Within r²SCAN+rVV10, SrSnS2 (space group P21/c) is found to have a S rms displacement from equilibrium along a, ⟨u_a²⟩^(1/2), at 298 K of 0.111 Å, an rms displacement of S along the b axis at 298 K of 0.111 Å and a root mean square atomic displacement (S, ∥ c, 298 K) of 0.108 Å.

Within r²SCAN, GePO4F (space group Pnma, No. 62) is found to have an O rms displacement from equilibrium along a, ⟨u_a²⟩^(1/2), at 298 K of 0.094 Å, an rms displacement of O along the b axis at 298 K of 0.087 Å, a root mean square atomic displacement (O, ∥ c, 298 K) of 0.078 Å, a F rms displacement from equilibrium along a, ⟨u_a²⟩^(1/2), at 298 K of 0.064 Å, an rms displacement of F along the b axis at 298 K of 0.109 Å and a root mean square atomic displacement (F, ∥ c, 298 K) of 0.087 Å.